Simulation summary

## trigonal SnSc2CdO6 in P-3m1, No. 164
r²SCAN+D3(BJ) results
mean electron effective mass: 0.57 electron masses

## Ni in Fm-3m, no spin
optB88-vdW results
remark: doubtful
density of states within about 0.4 eV of the Fermi level: 2.095 states/eV per atom